Calculated properties

With RPBE on r²SCAN+rVV10 geometries, we obtain for a shorted capacitor of tetragonal (P4mm) BaTiO3 (001) between Pt(001) electrodes (17 cation planes thick, ending in BaO, fcc Pt strained to fit the film, abrupt single-domain model, with Sr in place of all the outermost cations at its top interface) (remark: not checked against measurements) a Φ_Bn(P↑) − Φ_Bn(P↓), averaged over both interfaces of -0.37 eV and an energy difference between polarization states (up minus down) of 0.51 J m⁻². Calculations on the step SiF2N(CH3)2* → N(CH3)2* + SiF2* on the tetragonal polymorph of MoSi2, (110) facet, Mo/Si-terminated with rev-vdW-DF2 (remark: this method missed its lab check) yield an activation energy from the adsorbed reactant of 0.94 eV. Calculations on Si on C's site next to interstitial O in 4H-SiC (P63mc) (4H polytype, charge 0, on the C site with 4 Si at 1.89 Å) with DFT (r2SCAN) (remark: such values missed their lab check) yield a C 1s binding energy shift relative to defect-free bulk in the initial-state approximation (single atom 2.8 Å from the defect centre) of -0.06 eV, a C 1s binding energy shift relative to defect-free bulk in the initial-state approximation (single atom 2.9 Å from the defect centre) of 0.06 eV, a C 1s binding energy shift from the defect-free crystal in the initial-state approximation, for one atom 3.0 Å from the defect centre (lower value of 2 site types at this distance) of -0.45 eV, an initial-state ΔE_B(C 1s) w.r.t. perfect crystal (one atom at r = 3.0 Å from defect center, higher-valued of 2 site types at this r) of -0.14 eV, a C 1s binding energy shift relative to defect-free bulk in the initial-state approximation (single atom 3.1 Å from the defect centre) of 0.23 eV and a C 1s binding energy shift relative to defect-free bulk in the initial-state approximation (single atom 3.3 Å from the defect centre) of -0.25 eV. Calculations on La substituting for Zr complexed with Ti substituting for Zr (LaZr–TiZr) in monoclinic ZrO2 (P2_1/c) (q = -1) with DFT (r2SCAN) yield a Bader atomic charge at a single Zr site (distance to defect centre: 4.3 Å) of 2.64 e and a Bader atomic charge at a single Zr site (distance to defect centre: 4.7 Å) of 2.65 e. With LAK with a full core hole on r²SCAN geometries, we obtain for an O atom (neighbours Ga at 1.84 Å (which has 4 O), Ga at 1.91 Å (5 O), Ga at 2.03 Å (5 O)) in amorphous Ga-Zn oxide (Ga:Zn = 5:1) (defect-free, quenched sample 4, 1 eV broadening, energy scale calibrated to ZnO's measured peak) (remark: such values missed their lab check; a learned potential made the glass) a X-ray absorption onset E_onset at the O K edge (0.25 Mb criterion) of 532.50 eV, an absorption-weighted mean photon energy ⟨E⟩ at the O K edge from 528 to 548 eV of 538.75 eV, an oxygen K-edge absorption peak energy (1st of 2 peaks) of 534.8 eV and an O K-edge NEXAFS peak energy (2nd peak out of 2) of 541.4 eV. Calculations on C on Si's site next to Ti on Si's site in beta-Si3N4 (P63/m) (net spin 0 μB at charge -2 and 1 μB at charge -3, in a metastable form at charge -3) with HISS (remark: the spin is unsure; this method missed its lab check) yield a trap level E_t − E_v (2−/3−) of 5.31 eV and a trap depth E_c − E_t (2−/3−) of 1.32 eV. With HSE06-D3(BJ)//r²SCAN+rVV10 with a CCSD(T) cluster correction, we obtain for the etch step (*Si)2(*SiH)Si(NH2) + HF(g) + HF(g) → (*Si)2(*SiH)SiF + HF(g) + NH3(g) (HF replacing NH2, with a second HF as the proton's relay) on NH2/H-terminated Si(100)-(2×1) (one of each per dimer, all NH2 on one side of the row) (1.18 nm² slab model) (remark: not checked against measurements) an E_coads (both molecules before reaction, negative when bound) of -1.43 eV, an overall reaction energy (isolated reactants to isolated products) of -0.79 eV, a relative energy of the adsorbed product state (separated reactants = 0) of -1.32 eV and a ΔE for desorbing both volatile reaction products of 0.54 eV. With PBEsol on HSE06 geometries, we obtain for Al substituting for Sn complexed with N substituting for O (AlSn–NO) in rutile SnO2 (P4_2/mnm) (charge -1, spin 1/2, about C2v symmetry, nucleus: O with 1 Al at 1.97 Å and 2 Sn at 2.04 to 2.05 Å, 2.79 Å from the atom with the most spin, mean of 4 alike) a ¹⁷O isotropic hyperfine coupling constant of -2.50 MHz, a ¹⁷O dipolar hyperfine coupling T (A∥ = a_iso + 2T) of -3.62 MHz, a quadrupolar coupling constant χ of oxygen-17 of 5.66 MHz and a site spin magnetisation (Voronoi-cell integration) of 0.021 electrons. With HSE06-D3(BJ)//r²SCAN+rVV10 with a ωB97M-V cluster correction, we obtain for the etch step (*O)3Si(CH3) + HF(g) + H2O(g) → (*O)2SiF(CH3) + *OH + H2O(g) (HF breaking the Si-O back bond, with H2O as the proton's relay) on α-cristobalite SiO2(101) with 4.9 × 10¹⁴ Si-CH3 cm⁻² (1.63 nm² slab model) (remark: not checked against measurements) an E_coads (both molecules before reaction, negative when bound) of -0.82 eV, an overall reaction energy (isolated reactants to isolated products) of 0.60 eV and a relative energy of the adsorbed product state (separated reactants = 0) of 0.44 eV. Calculations on the reaction Ru(CH2CHCHCH2)(PhEt)* → Ru(PhEt)* + CH2CHCHCH2* on Ru(0001) precovered with 7.5 O per nm² (1.59 nm² cell, PhEt: ethylbenzene) with rev-vdW-DF2 (remark: the barrier may be far too high, as the path may not begin at the reactant's lowest pose; DFT didn't follow the whole path; the saddle is mainly another motion than the bond's breaking) yield a length of the breaking Ru-C bond in the transition state of 3.32 Å, an absolute value of the transition-state imaginary frequency, frozen slab of 26 1/cm, a Bader charge on the adsorbate in the transition state (net) of 0.21 e and a ZPE correction to the forward barrier of -0.06 eV. With B3LYP-D4/C-PCM, we obtain for the first transition state in the aqueous cleavage of the Ga-N bond of GaCl2(H2O)-NHGa(OH)2(H2O) (a cluster model of GaN) by H3PO4 (3 further explicit waters, etchant at 1 mol/L, a path on which the metal first binds the new group; at this point: Ga-O forms) a length of the Ga–N bond to the leaving group of 1.959 Å, a modulus of the imaginary frequency ω_i of 70 1/cm, an internuclear distance of the nascent Ga–O bond of 2.576 Å and a ∠(forming bond, bond to LG) of 77 °. Calculations on N on O's site next to Si on La's site in hexagonal La2O3 (P-3m1) (charge 0, at a 4-fold site of O, C1 but nearly Cs symmetry, local vibrational mode: the 2nd highest of 5) with DFT (r2SCAN) (remark: its lab check passed, but had no case like this) yield a harmonic vibrational wavenumber of 788 1/cm and a harmonic wavenumber for ²⁸Si → ³⁰Si isotopic substitution at the Si atom of the defect of 776 1/cm. Calculations on the inward S diffusion step at the RhAl(110) surface terminated by Al and Rh (1.3 sulfur atoms per square nanometre, from its most stable site on the surface to its most stable site 2.15 to 4.3 Å down) with BEEF-vdW on rescaled rev-vdW-DF2 geometries (remark: not checked against measurements; the saddle leads to a state with a displaced host atom) yield an overall activation barrier E_a (not ZPE-corrected) of 6.26 eV. Calculations on the aqueous oxidation of the Si-Si bond of SiH2(OH)-SiH3 (a cluster model of silicon) by ClO⁻ (3 further explicit waters, etchant at 1 mol/L, one-step oxidation) with LC-ωPBE-D3(BJ)/SMD//B3LYP-D4 (remark: this method missed its lab check; only the oxidant's O transfer was searched, and its Cl transfer may be much faster) yield a maximum Gibbs energy rise from the reactants or any minimum to a later transition state at 25 °C of 44.1 kJ mol⁻¹ and a log10(k_Eyring/s⁻¹) per bond at 25 °C with 1 mol/L etchant of 5.1. Calculations on the reaction PtCl2(CO)2* → PtCl(CO)2* + Cl* on Si-terminated PtSi(011) (axes b < a < c) precovered with 5.7 Cl per nm² (lateral cell area: 1.58 nm²) with harmonic transition-state theory on r²SCAN+rVV10//rev-vdW-DF2 (remark: the same calculation in rev-vdW-DF2 missed its lab check on clean surfaces' barriers; the saddle has no imaginary mode on a rigid slab; the surface itself rearranges; the saddle is mainly another motion than the bond's breaking; may be too fast, as any rise to the separated fragments isn't counted) yield a log10 of the rate constant of the forward reaction in s⁻¹ at 200 °C of -6.1, a log10 of the rate constant of the forward reaction in s⁻¹ at 300 °C of -3.1, a log10 of the rate constant of the forward reaction in s⁻¹ at 400 °C of -1.1 and a base-10 logarithm of the reaction probability per incident gas molecule at 300 °C, if not blocked by the layer of -16.0. Calculations on the reaction AlH(dmap)* → AlH* + dmap* on Ni(111) (dmap: 1-dimethylamino-2-propoxide) with harmonic transition-state theory on r²SCAN+rVV10//rev-vdW-DF2 (remark: the same calculation in rev-vdW-DF2 missed its lab check on barriers; DFT didn't follow the whole path) yield a log10 of the rate constant of the forward reaction in s⁻¹ at 200 °C of 8.6, a log10 of the rate constant of the forward reaction in s⁻¹ at 300 °C of 9.4, a log10 of the rate constant of the forward reaction in s⁻¹ at 400 °C of 10.0 and a log10 k_b (s⁻¹ per site, unit coverages) at 300 °C of 6.7.